Computed values

[TASK] Ga3PAs2 (Cm, monoclinic), Imm2 order: theoretical band gap = 2.1 eV